With r2SCAN on r2SCAN+rVV10 geometries, we obtain for an O atom (bonded to N) of intact adsorbed NO on bare Ru(0001) (coverage 0.99 per nm²) an O Bader charge (ground state) of -0.47 e, a final-state partial charge on O from Bader analysis, including the charge of the core hole of -0.44 e and an adsorbate's uptake of Bader electrons in response to core ionisation (overstates the charge transfer) of 0.93. With r2SCAN ΔSCF on r2SCAN+rVV10 geometries, we obtain for a C atom (bonded to 3 H and Hf) of intact adsorbed HfCp2Me2 on 0.5 ML O(3-fold hollow)/Mo(110)-(2×1) (areal coverage of 0.89 per square nanometer) (remark: not checked against measurements; at best metastable, as a reacted form is lower; the hole is probably overscreened in this small cell) a core-level C 1s binding-energy shift (relative to C bonded to 3 H and Hf in gaseous HfCp2Me2, after adding the adsorbate-free surface's work function) of 0.32 eV and a final-state (screening) part of the C 1s shift (relative to C bonded to 3 H and Hf in gaseous HfCp2Me2, after adding the adsorbate-free surface's work function) of -1.50 eV.